Within HSE06@PBE, Hf<sub>2</sub>GeSiO<sub>8</sub> in I-4, No. 82 is found to have a theoretical smallest direct gap of 6.759 eV.

GeCO<sub>4</sub> in P2, No. 3 (lattice parameters set to SiCO<sub>4</sub> values) was studied in HSE06@PBE, where its theoretical smallest direct gap equals 6.189 eV.

Zr<sub>10</sub>Pb<sub>7</sub> in P-31m, No. 162 was studied in PET-OMat-S (machine-learned potential), where its elastic constant C44 equals 44.82 GPa, its Poisson's ratio (Hill average) equals 0.275, its longitudinal speed of sound in a polycrystal equals 4.096 km/s, its transverse speed of sound in a polycrystal equals 2.282 km/s and its elastic Debye temperature equals 262.8 K.

SbBN2 in P-6m2 was studied in PW91, where its density of states within about 0.2 eV of the Fermi level equals 0.465 states/eV per atom and its mean Fermi velocity equals 5.636 10⁵ m/s.